Computed values

alpha-Al2O3, (C_O–V_O) defect complex, charge +1, spin 1/2, about C1 symmetry, nucleus: Al with 4 O at 1.77 to 2.03 Å and 1 C at 1.87 Å, 1.87 Å from the atom with the most spin / PBEsol on HSE06 geometries / quadrupole coupling eQVzz/h of ²⁷Al -16.1 MHz / net spin on the atom (in its Voronoi cell) 0.006 electrons